Calculated properties

Formula, Symmetry, Functional, Remark, Enthalpy of formation [eV per atom]
HfVSe4, Pc, GGA-PBEsol, -, -0.83
tetragonal TaIrCoAl intermetallic, P4mm, PET-OMat-S (machine-learned potential), -, -0.59
liberite (Li2BeSiO4), -, r²SCAN, doubtful: it includes the strain energy of another functional's geometry, -2.87
orthorhombic La2CdGa intermetallic, Amm2, GGA-PBEsol, doubtful: it includes the strain energy of another functional's geometry, -0.38
Sr2FeVO6, P4/mmm, r²SCAN, doubtful: it includes the strain energy of another functional's geometry, -2.70
rhombohedral Be3CdS2Te2, R3m, PBEsol+D3(BJ), -, -0.51
monoclinic Si9C, Cm, r²SCAN, doubtful: it includes the strain energy of another functional's geometry, 0.11
monoclinic cadmium strontium fluoride CdSr3F8, C2/m, GGA-PBEsol, -, -3.50
trigonal titanium niobium vanadium nitride TiNb4VN6, P3m1, GGA-PBEsol, -, -1.32
orthorhombic InBPSb, Pmm2, MACE-MPA-0 (machine-learned potential), -, 0.10
ScB3N4, Imm2, PET-MAD-S 1.6 (machine-learned potential), doubtful: it includes the strain energy of another functional's geometry, -1.06
rhombohedral In2Ga2PSb3, R3m, revPBE, -, -0.18